Simulation summary

Crystal & Symmetry & Case & Method & Remark & Result \\
\hline
SnGe$_{3}$Se$_{3}$Te & #8 & - & DFT (PBEsol) & doubtful: the gap is so narrow that the bands may be inverted & electron effective mass m* 0.17 m_0 \\
Y$_{5}$PdAl$_{4}$ intermetallic & #123 & (110) facet, 10.0 Å film & DFT (r2SCAN) & - & mean NN distance 3.032 Å; height difference between the highest and lowest nuclei in the film 8.135 Å; shortest interatomic distance d$_{min}$ 2.813 Å \\
Sc$_{2}$CoAs (scandium cobalt arsenide) & #38 & (110) facet, 7.8 Å film & hybrid DFT (HSE06) & - & EA 3.57 eV \\
Y$_{2}$AgNi$_{3}$Ge$_{4}$ (yttrium silver nickel germanide) & #21 & lanthanum on the yttrium site (La$_\text{Y}$), 1 in 6 & SevenNet-l3i5 (machine-learned potential) & - & ΔE$_{sub}$ -0.20 eV \\
FePd3 & P63/mmc & neutral Fe-on-Pd antisite, 24-atom cell & hybrid DFT (HSE06) & - & density of states within about 0.4 eV of the Fermi energy 0.354 states/eV per atom; spin polarization around the Fermi energy -31.06 %; total spin moment per cell 29.34 μB; largest single-site spin moment (m$_{max}$) 3.851 μB \\
NaAlI4 & I-4 & (100) surface, 17.8 Å film & HISS+SOC & - & computed min. direct gap 5.107 eV \\
diniobium carbide(10$\bar{1}$0) surface & #164 & 13.5 Å film & DFT (PBEsol) & - & density of states within about 0.2 eV of the Fermi energy 0.658 states/eV per atom \\
SrAg$_{4}$ intermetallic & #139 & (100) facet, 8.6 Å film & DFT (LDA) & doubtful: it includes the strain energy of another functional's geometry & specific surface energy 0.87 J m-2 \\
Li$_{2}$CuSn$_{2}$ intermetallic & - & (001) slab, about 10 Å thick, with Ag for the outermost Li & HISS & - & computed E$_{gap}$ 0.00 eV \\
Ta$_{9}$VGe$_{6}$ (tantalum vanadium germanide) & #38 & neutral tantalum-site vacancy (v$_\text{Ta}$) (next to 6 Ge, 7 Ta and 1 V), 32-atom cell, from the pure elements & r²SCAN+SOC & doubtful: it includes the strain energy of another functional's geometry & energy of formation 0.91 eV \\
rock-salt indium phosphide & #225 & silver on the indium site (Ag$_\text{In}$), 6.25% Ag & hybrid DFT (HSE06) & - & density of states within about 0.4 eV of the Fermi energy 0.352 states/eV per atom \\
TiNi$_{3}$Zn$_{2}$ intermetallic & #164 & (10$\bar{1}$0) facet, 3.5 Å film & hybrid DFT (HSE06) & - & density of states within about 0.2 eV of the Fermi energy 0.279 states/eV per atom \\
LaSmN$_{2}$ (lanthanum samarium nitride) & #123 & - & HISS & doubtful: the run may have ended in a false, metastable or unconverged electronic or spin state & largest single-site spin moment (m$_{max}$) 5.202 μB \\
K$_{2}$MoO$_{3}$S & #2 & fluorine on the sulfur site (F$_\text{S}$), 1 in 4 & hybrid DFT (HSE06) & - & lattice parameter a 6.157 Å; b-axis length 7.198 Å; c 7.777 Å; avg. dopant–NN distance 2.036 Å; per-atom volume change ΔV/V$_{0}$ -1.319 % \\
Fe4Co4Ni5 & I4/m & neutral Co vacancy, 26-atom cell, from the pure elements & DFT (PBEsol) & - & energy of formation 1.98 eV \\
Nb3Ru5B2 & P4/mbm & neutral Ru vacancy (4-fold site), 40-atom cell, from the pure elements & r²SCAN+rVV10 & - & energy of formation 2.92 eV \\